DFT results

crystal	symmetry	case	functional	remark	result
CdI2-type titanium ditelluride	-	shear strain of +1.5% between the [1-100] and [11-20] directions	rVV10	-	density of states within about 0.2 eV of the Fermi energy 0.520 states/eV per atom; mean magnitude of the group velocity on the Fermi surface 3.706 10⁵ m/s; strain energy 0.504 meV per atom; stress in shear 0.404 GPa
PdTaGeSi	Pmn21, no. 31	-	vdW-DF-C09	-	density of states within about 0.2 eV of the Fermi energy 0.521 states/eV per atom
BiMgAg	F-43m, no. 216	under 3 GPa	vdW-DF3-opt1	-	density of states within about 0.2 eV of the Fermi energy 0.201 states/eV per atom; mean magnitude of the group velocity on the Fermi surface 8.599 10⁵ m/s
AlGa2N2P	P3m1, no. 156	(11-20) biaxial strain, ε∥ = +2%, ε⊥ = 0	HSE	-	density of states within about 0.2 eV of the Fermi energy 0.045 states/eV per atom
Cu2RuW	Cmcm, no. 63	-	HSE	-	density of states within about 0.2 eV of the Fermi energy 0.458 states/eV per atom
Ta3W5	Im-3m	-	HSE12	-	density of states within about 0.2 eV of the Fermi energy 0.480 states/eV per atom
ZnNiIrSr	R3m, no. 160	-	r²SCAN	-	density of states within about 0.2 eV of the Fermi energy 0.523 states/eV per atom; mean magnitude of the group velocity on the Fermi surface 3.917 10⁵ m/s; polarization-averaged intraband plasma energy 3.623 eV; in-plane Drude plasma frequency 4.144 eV; ωp ∥ c 2.245 eV; ρ × λ (directional average) 17.26 10⁻¹⁶ Ω m²
Au4Pt	I4/m, no. 87	biaxial ε∥ = -0.75%, (100) plane	HSE	-	density of states within about 0.2 eV of the Fermi energy 0.264 states/eV per atom; strain energy 0.885 meV per atom; avg. in-plane stress (+ = tension) -1.111 GPa
Cu2V	Immm, no. 71	-	DFT-LDA	-	density of states within about 0.2 eV of the Fermi energy 0.697 states/eV per atom; mean magnitude of the group velocity on the Fermi surface 2.561 10⁵ m/s
PbRh5CoMo	Pmmm, no. 47	same cell size and shape as MoCoRh5Ga	HSEsol	-	density of states within about 0.2 eV of the Fermi energy 0.418 states/eV per atom
NbMo	Fd-3m, no. 227	-	r²SCAN	doubtful	density of states within about 0.2 eV of the Fermi energy 0.667 states/eV per atom; mean magnitude of the group velocity on the Fermi surface 7.166 10⁵ m/s
Ge2Si3C3	P3m1	+4.5% shear strain between [11-20] and [1-100]	HSE	-	density of states within about 0.2 eV of the Fermi energy 0.203 states/eV per atom; strain energy 9.918 meV per atom; stress in shear 5.551 GPa
Al3Cu	P-3m1, no. 164	-	vdW-DF-cx	-	density of states within about 0.2 eV of the Fermi energy 0.306 states/eV per atom; mean magnitude of the group velocity on the Fermi surface 10.92 10⁵ m/s
Ti2HfC	P63/mmc	-	r²SCAN	-	density of states within about 0.2 eV of the Fermi energy 0.600 states/eV per atom
PtSrAs	I41md, no. 109	-	r²SCAN	-	density of states within about 0.2 eV of the Fermi energy 0.373 states/eV per atom; polarization-averaged intraband plasma energy 3.650 eV; in-plane Drude plasma frequency 3.834 eV; ωp ∥ c 3.252 eV; ρ × λ (directional average) 21.32 10⁻¹⁶ Ω m²; ρλ figure of merit for basal-plane transport 18.76 10⁻¹⁶ Ω m²
cobalt monoboride (CoB)	P63/mmc, no. 194	-	GGA-PBEsol	-	density of states within about 0.2 eV of the Fermi energy 0.195 states/eV per atom; mean magnitude of the group velocity on the Fermi surface 5.373 10⁵ m/s; arithmetic mean of the Voigt and Reuss shear moduli 145.5 GPa; Young's modulus (Voigt–Reuss–Hill average) 376.3 GPa; elastic constant C11 481.4 GPa; elastic constant C12 206.8 GPa
GaAuNiSr	R3m, no. 160	-	AM05	-	density of states within about 0.2 eV of the Fermi energy 0.517 states/eV per atom; mean magnitude of the group velocity on the Fermi surface 6.095 10⁵ m/s
ScAgCuGa	F-43m	-	BEEF-vdW	-	density of states within about 0.2 eV of the Fermi energy 0.383 states/eV per atom; mean magnitude of the group velocity on the Fermi surface 5.885 10⁵ m/s
Ga2La3	I4/mmm, no. 139	(001) biaxial strain, ε∥ = +3%, ε⊥ = 0	r²SCAN+SOC	-	density of states within about 0.2 eV of the Fermi energy 1.235 states/eV per atom; strain energy 13.82 meV per atom; avg. in-plane stress (+ = tension) 2.376 GPa
ZnPdLaCa	F-43m, no. 216	-	revTPSS	-	density of states within about 0.2 eV of the Fermi energy 0.691 states/eV per atom; mean magnitude of the group velocity on the Fermi surface 4.670 10⁵ m/s
CoPdO2 delafossite	-	-	GGA-PBEsol	-	density of states within about 0.2 eV of the Fermi energy 0.163 states/eV per atom; mean magnitude of the group velocity on the Fermi surface 5.265 10⁵ m/s
Ni2LaMgP2	P-3m1, no. 164	-	optB88-vdW	-	density of states within about 0.2 eV of the Fermi energy 0.496 states/eV per atom
A15 vanadium-gallium	-	(001) biaxial strain, ε∥ = +3%, ε⊥ = 0	HSE	-	density of states within about 0.2 eV of the Fermi energy 1.078 states/eV per atom; strain energy 21.07 meV per atom; avg. in-plane stress (+ = tension) 9.045 GPa
Co2ZrSi2	I4/mmm, no. 139	-	GGA-PBEsol	-	density of states within about 0.2 eV of the Fermi energy 0.506 states/eV per atom; polarization-averaged intraband plasma energy 4.403 eV; in-plane Drude plasma frequency 3.688 eV; ωp ∥ c 5.563 eV; ρ × λ (directional average) 12.34 10⁻¹⁶ Ω m²; ρλ figure of merit for basal-plane transport 16.28 10⁻¹⁶ Ω m²